{"formula": "amorphous InGaZnO4 of low density (5.24 g/cm³)", "case": "In atom (bonded to 5 O; 3.32 Å from the defect) at an O vacancy (charge 0; the missing O was bonded to 2 Ga and 1 Zn; nearest metals Ga at 1.4 Å, Ga at 1.6 Å, Zn at 2.2 Å, Ga at 3.3 Å and In at 3.3 Å)", "xc": "LAK on r2SCAN geometries", "remark": "such values missed their lab check, which had only other elements; a learned potential made the glass", "¹¹⁵In C_Q [MHz]": 251}